DFT results

| Compound | Symmetry | Method | cv at 298 K [J g⁻¹ K⁻¹] |
|---|---|---|---|
| ZnNiAlO4 | No. 15 | r²SCAN+U | 0.576 |
| SrInF5 | No. 15 | r²SCAN | 0.515 |
| LiCoF4 | No. 14 | r²SCAN+U | 0.869 |
| wurtz-stannite Ag2CdSiS4 | - | r²SCAN | 0.368 |
| manganese(IV) oxide | No. 227 | r²SCAN+U | 0.585 |
| barium hydroxide iodide | No. 62 | r²SCAN+rVV10 | 0.290 |
| CaSeO4 | Cmce | r²SCAN | 0.602 |
| Fe2V2O7 | C2/m | r²SCAN+U | 0.637 |
| Ba3Ge2B6O16 | No. 2 | r²SCAN | 0.467 |
| Cd3BeS4 | I-42m | r²SCAN | 0.373 |
| MgSnTeO6 | No. 163 | r²SCAN | 0.436 |
| BaZnB2O5 | C2 | r²SCAN | 0.479 |